First-principles data

- SnBi [Cmce], -0.75% uniaxial strain along [010]: GGA-PBE density of states within about 0.2 eV of the Fermi level 0.551 states/eV per atom, energy relative to the unstrained cell 0.324 meV/atom, uniaxial stress, positive in tension -0.464 GPa
- Ba2AlTaSe6 [P4/mmm, #123], 2 GPa: LDA density of states within about 0.2 eV of the Fermi level 0.234 states/eV per atom
- VMoGeSi3 [Amm2], at 1.5 GPa: r²SCAN density of states within about 0.2 eV of the Fermi level 0.343 states/eV per atom
- TiMoC [P3m1]: TPSS density of states within about 0.2 eV of the Fermi level 0.575 states/eV per atom, mean Fermi velocity 2.072 10⁵ m/s
- B2 cobalt aluminide [Pm-3m, #221]: LAK density of states within about 0.2 eV of the Fermi level 0.342 states/eV per atom, mean Fermi velocity 3.340 10⁵ m/s
- IrMoO5 [Amm2, #38], under biaxial strain of +3% in the (001) plane: GGA-PBE density of states within about 0.2 eV of the Fermi level 0.334 states/eV per atom, mean in-plane stress, positive in tension 13.35 GPa
- Ge5SiC2 [R3m, #160], under biaxial strain of +1% in the (0001) plane: GGA-PBEsol density of states within about 0.2 eV of the Fermi level 0.097 states/eV per atom
- RuIrCo2 [C2/m, #12], uniaxial strain ∥ [010]: -0.8%: LDA density of states within about 0.2 eV of the Fermi level 1.444 states/eV per atom, mean Fermi velocity 3.324 10⁵ m/s, spin polarisation near the Fermi level -6.98 %, largest spin moment on one atom 1.219 μB
- ZrVW [Imma], +2.4% biaxial strain in the (010) plane: GGA-PBEsol density of states within about 0.2 eV of the Fermi level 1.275 states/eV per atom
- Hf2P [P-62m, #189], under biaxial strain of +3% in the (0001) plane: PW91 density of states within about 0.2 eV of the Fermi level 0.895 states/eV per atom
- hcp rhodium [P63/mmc, #194]: BLYP density of states within about 0.2 eV of the Fermi level 1.941 states/eV per atom, mean Fermi velocity 3.566 10⁵ m/s
- PbAl2SnO6 [R32], at 7.5 GPa: GGA-PBEsol (remark: doubtful) density of states within about 0.2 eV of the Fermi level 0.114 states/eV per atom
- RuNi3GeSi3 [Pm, #6]: r²SCAN density of states within about 0.2 eV of the Fermi level 0.219 states/eV per atom
- NbWS2Te2 [P3m1, #156], uniaxial strain ∥ [1-100]: +1%: PBE+D3(BJ) density of states within about 0.2 eV of the Fermi level 0.640 states/eV per atom, energy relative to the unstrained cell 0.933 meV/atom, uniaxial stress, positive in tension 1.419 GPa
- TaMoN [P4/nmm], -1.5% biaxial strain in the (110) plane: GGA-PBEsol density of states within about 0.2 eV of the Fermi level 0.248 states/eV per atom, energy relative to the unstrained cell 12.85 meV/atom, mean in-plane stress, positive in tension -11.61 GPa
- ZrTiTa2Si2 [Amm2, #38], 3 GPa: r²SCAN density of states within about 0.2 eV of the Fermi level 0.740 states/eV per atom
- HfZrTi2Si4 [Pmmm, #47]: r²SCAN density of states within about 0.2 eV of the Fermi level 0.485 states/eV per atom
- TaNb4C5 [R-3m, #166], (0001) biaxial strain, ε_∥ = +4.5%, ε_⊥ = 0: GGA-PBE (remark: doubtful: the k-mesh, or the interpolation on it, may be too coarse) density of states within about 0.2 eV of the Fermi level 0.439 states/eV per atom
- Sn2SiGe3 [Imm2, #44], under biaxial strain of -0.5% in the (001) plane: GGA-PBEsol density of states within about 0.2 eV of the Fermi level 0.058 states/eV per atom, energy relative to the unstrained cell 0.474 meV/atom, mean in-plane stress, positive in tension -0.507 GPa
- RuIrNiSi6 [P3m1, #156]: GGA-PBE density of states within about 0.2 eV of the Fermi level 0.380 states/eV per atom
- CuAlOSe [Pmm2, #25]: PBE+D3(BJ) (remark: doubtful) density of states within about 0.2 eV of the Fermi level 0.418 states/eV per atom
- rubidium graphite (RbC8) [P6/mmm, #191], uniaxial strain ∥ [0001]: -1%: LDA density of states within about 0.2 eV of the Fermi level 0.234 states/eV per atom, energy relative to the unstrained cell 0.268 meV/atom, uniaxial stress, positive in tension -0.506 GPa
- FePd3Cu3Al [P-4m2, #115], under biaxial strain of +2.4% in the (001) plane: GGA-PBEsol density of states within about 0.2 eV of the Fermi level 0.691 states/eV per atom, spin polarisation near the Fermi level -64.08 %, largest spin moment on one atom 3.112 μB, energy relative to the unstrained cell 8.518 meV/atom, mean in-plane stress, positive in tension 3.979 GPa
- Zr3Ta3Sb4 [Amm2, #38]: GGA-PBE (remark: doubtful) density of states within about 0.2 eV of the Fermi level 0.774 states/eV per atom
- Ni3PSn2Cl [R3m, #160], under uniaxial strain of +2% in the [11-20] direction, other dimensions fixed: vdW-DF-C09 density of states within about 0.2 eV of the Fermi level 0.509 states/eV per atom
- CeNiSi2 [Cmcm, #63]: PBE+rVV10L density of states within about 0.2 eV of the Fermi level 1.152 states/eV per atom
- TaNb2P3 [I4/mmm], at 4 GPa: LAK density of states within about 0.2 eV of the Fermi level 0.686 states/eV per atom
- AlW7 [Cmmm, #65]: GGA-PBEsol density of states within about 0.2 eV of the Fermi level 0.463 states/eV per atom, shear modulus (Hill average) 133.8 GPa, Young's modulus (Hill average) 347.4 GPa, Poisson's ratio (Hill average) 0.298, longitudinal speed of sound in a polycrystal 5.154 km/s, transverse speed of sound in a polycrystal 2.763 km/s
- niobium diselenide (NbSe2) [R-3m, #166], using the NbS2 cell parameters: LDA density of states within about 0.2 eV of the Fermi level 0.564 states/eV per atom, mean Fermi velocity 5.234 10⁵ m/s
- Li2InFeO4 [I-4m2, #119], shear strain of +2.4% between the [100] and [001] directions: LDA density of states within about 0.2 eV of the Fermi level 0.560 states/eV per atom, spin polarisation near the Fermi level -74.75 %, largest spin moment on one atom 2.393 μB, energy relative to the unstrained cell 1.213 meV/atom, shear stress 1.740 GPa
- TiMo [R-3m]: TPSS density of states within about 0.2 eV of the Fermi level 1.215 states/eV per atom
- Si5CGe4 [R3m, #160], under uniaxial strain of +3% in the [1-100] direction, other dimensions fixed: GGA-PBEsol density of states within about 0.2 eV of the Fermi level 0.072 states/eV per atom, energy relative to the unstrained cell 7.578 meV/atom, uniaxial stress, positive in tension 4.089 GPa